We ran r²SCAN on substitutional Y replacing Hf at the monoclinic HfO2 (110) twin boundary (Hf-site substitutional, d = 1.8 Å from the boundary plane, q = -1, 1 solute per 1.15 nm² of boundary area) (remark: not checked against measurements; no finite-size charge correction) and found that its segregation energy from a substitutional site in bulk HfO2 (negative if bound) is -0.08 eV.